Crystal & Symmetry & System & Theory & Remark & Result \\
\hline
MnFe3Co3Pt & P4mm & - & PET-OMat-S (machine-learned potential) & not the ground state & volume per atom 12.2 Å^3/atom \\
Sc2SeTe2 & R-3m & - & rVV10 & - & VRH shear modulus G 20.87 GPa; E$_{Hill}$ 51.89 GPa; C11 80.20 GPa; C12 20.94 GPa; C13 15.07 GPa \\
KAsSeTe & R3m & - & PET-MAD-S 1.6 (machine-learned potential) & - & bulk modulus K 35 GPa \\
TaNb$_3$W$_2$Mo$_6$ & Immm & pressure: 12 GPa & PBEsol & - & volume per atom 15.4 Å^3/atom \\